Calculated properties

## bulk diffusion of Ni in fcc Rh
r²SCAN results
remark: this method missed its lab check
energy barrier for migration of the pair formed by Ni on a Rh site and a Rh vacancy: 1.63 eV